Within HISS, the intermetallic HfTiPd4Al2(11-20) surface (space group P-6m2) (8.4 Å thick film) is found to have an average DOS within approximately ±0.2 eV of the Fermi level of 0.429 states/eV per atom. the intermetallic Pd6CuGa5(001) surface (space group P2/m) (18.4 Å thick film) was studied in HSE06 hybrid DFT, where its average DOS within approximately ±0.2 eV of the Fermi level equals 0.284 states/eV per atom. the intermetallic Ni2AuAgSn4(010) surface (space group C2/m) (6.1 Å thick film) was studied in HSE06 hybrid DFT, where its average DOS within approximately ±0.2 eV of the Fermi level equals 0.378 states/eV per atom. intermetallic PdAu2Sn6 (space group C2/m) was studied in HSE06 hybrid DFT, where its average DOS within approximately ±0.2 eV of the Fermi level equals 0.337 states/eV per atom. Within rVV10, a film, in (001) orientation, of intermetallic BaCaSn (about 10 Å thick, with palladium in place of the outermost barium) is found to have an average DOS within approximately ±0.2 eV of the Fermi level of 0.600 states/eV per atom. Within DFT-LDA, the (100) surface plane of BaPdSi3 (barium palladium silicide) (space group I4mm) (8.7 Å thick film) (remark: doubtful) is found to have an average DOS within approximately ±0.2 eV of the Fermi level of 0.393 states/eV per atom. Within DFT (PBEsol), the (110) surface plane of TiIrO4 (titanium iridium oxide) (space group I41md) (9.3 Å thick film) is found to have an average DOS within approximately ±0.2 eV of the Fermi level of 0.556 states/eV per atom. The (10-10) surface plane of Ta2Mn3Si (tantalum manganese silicide) (space group P63/mmc) (12.5 Å thick film) was studied in r2SCAN meta-GGA, where its average DOS within approximately ±0.2 eV of the Fermi level equals 0.710 states/eV per atom, its near-EF spin polarization equals 7.88 % and its largest single-site spin moment (m_max) equals 3.862 μB. intermetallic TaRhAl2 (space group P4/mmm) was studied in r²SCAN+SOC, where its average DOS within approximately ±0.2 eV of the Fermi level equals 0.294 states/eV per atom. The (101) surface plane of Ca4SnP (calcium tin phosphide) (space group P4/mmm) (12.3 Å thick film) was studied in HISS+SOC, where its average DOS within approximately ±0.2 eV of the Fermi level equals 0.461 states/eV per atom. Within r2SCAN meta-GGA, the intermetallic Co2AgCu(11-20) surface (space group R3m) (5.2 Å thick film) is found to have an average DOS within approximately ±0.2 eV of the Fermi level of 0.600 states/eV per atom, a near-EF spin polarization of -44.40 % and a largest single-site spin moment (m_max) of 2.115 μB. Within HSE06 hybrid DFT, the intermetallic Ti3Pd2(110) surface (space group P4/mmm) (6.0 Å thick film) is found to have an average DOS within approximately ±0.2 eV of the Fermi level of 0.502 states/eV per atom, a near-EF spin polarization of 8.05 % and a largest single-site spin moment (m_max) of 1.390 μB. the intermetallic Pt5Ni(10-10) surface (space group P-62m) (8.1 Å thick film) was studied in HSE06 hybrid DFT (remark: doubtful: the cells may be in different spin or electronic states, so their differences needn't come from the stated change), where its average DOS within approximately ±0.2 eV of the Fermi level equals 0.448 states/eV per atom, its near-EF spin polarization equals -62.94 % and its largest single-site spin moment (m_max) equals 1.468 μB. Within DFT (PBEsol), the intermetallic TiV5(100) surface (space group Cmmm) (6.4 Å thick film) is found to have an average DOS within approximately ±0.2 eV of the Fermi level of 1.675 states/eV per atom. A (10-10) film of Mg6La2Ge3 (about 7 Å thick (on the ordered crystal's own axes), with Sn for the outermost Ge) was studied in DFT-LDA, where its average DOS within approximately ±0.2 eV of the Fermi level equals 0.467 states/eV per atom. TiMnSe4 (titanium manganese selenide) (space group C2/m) was studied in vdW-DF, where its average DOS within approximately ±0.2 eV of the Fermi level equals 0.343 states/eV per atom, its near-EF spin polarization equals 30.95 % and its largest single-site spin moment (m_max) equals 2.985 μB. Within DFT (PBEsol), intermetallic YInSn (space group P3m1) is found to have an average DOS within approximately ±0.2 eV of the Fermi level of 0.142 states/eV per atom. the intermetallic Cu5Zn2Al(100) surface (space group I4/mmm) (7.4 Å thick film) was studied in HSE12s (remark: doubtful), where its average DOS within approximately ±0.2 eV of the Fermi level equals 0.302 states/eV per atom. Within HSE06 hybrid DFT, the C2 Hf8 N3(100) surface (space group C2/m) (10.5 Å thick film) is found to have an average DOS within approximately ±0.2 eV of the Fermi level of 0.428 states/eV per atom. Within DFT-LDA, the (11-20) surface plane of YHfP2 (yttrium hafnium phosphide) (space group R-3m) (5.7 Å thick film) is found to have an average DOS within approximately ±0.2 eV of the Fermi level of 0.432 states/eV per atom. As1 Sn3 Te2 (space group I4/mmm) was studied in DFT-LDA (remark: doubtful), where its average DOS within approximately ±0.2 eV of the Fermi level equals 0.402 states/eV per atom. HgCd2 (space group I4/mmm) was studied in DFT-LDA, where its average DOS within approximately ±0.2 eV of the Fermi level equals 0.289 states/eV per atom and its ⟨vF⟩ equals 12.85 10⁵ m/s. Within r2SCAN meta-GGA, a (100) film of Pt5Ag6 (about 9 Å thick ({211} on the underlying cubic axes)) is found to have an average DOS within approximately ±0.2 eV of the Fermi level of 0.700 states/eV per atom. Within DFT (PBEsol), K2VBr6 (space group Fm-3m) is found to have an average DOS within approximately ±0.2 eV of the Fermi level of 0.660 states/eV per atom, a near-EF spin polarization of 100 %, a G_Hill of 6.09 GPa, an isotropic Young's modulus in the Voigt–Reuss–Hill (VRH) scheme of 16.19 GPa, a C11 of 19.83 GPa and a C12 of 13.63 GPa. the intermetallic La4YSn3(101) surface (space group I4/mcm) (8.3 Å thick film) was studied in r2SCAN meta-GGA, where its average DOS within approximately ±0.2 eV of the Fermi level equals 0.967 states/eV per atom. the intermetallic Cu8Sn(100) surface (space group I4/mmm) (7.8 Å thick film) was studied in DFT-LDA (remark: doubtful), where its average DOS within approximately ±0.2 eV of the Fermi level equals 0.325 states/eV per atom. Within r2SCAN meta-GGA, a film, in (100) orientation, of intermetallic ZrPd2Al5 (slab thickness of about 10 Å, indexed in the ordered cell, Al atoms nearest the surface replaced with Ga) is found to have an average DOS within approximately ±0.2 eV of the Fermi level of 0.366 states/eV per atom. Within r2SCAN meta-GGA, the intermetallic Y2Pt6Al(001) surface (space group C2/m) (6.0 Å thick film) is found to have an average DOS within approximately ±0.2 eV of the Fermi level of 0.551 states/eV per atom. Within optB88-vdW, a film, in (010) orientation, of intermetallic CaPtGa2 (thickness: approx. 10 Å) is found to have an average DOS within approximately ±0.2 eV of the Fermi level of 0.529 states/eV per atom. Within N12, the (110) surface of Ru5GeSi4 (space group P4/mmm) (6.2 Å film) is found to have an average DOS within approximately ±0.2 eV of the Fermi level of 0.537 states/eV per atom. Within r2SCAN meta-GGA, a film, in (110) orientation, of intermetallic Ir4Rh4Ni (slab thickness of about 11 Å, indexed in the ordered cell, Ir atoms nearest the surface replaced with Pd) is found to have an average DOS within approximately ±0.2 eV of the Fermi level of 1.327 states/eV per atom. Within DFT-LDA, the (11-20) surface of Ti4GaGeN2 (space group P-6m2) (6.0 Å film) is found to have an average DOS within approximately ±0.2 eV of the Fermi level of 0.630 states/eV per atom.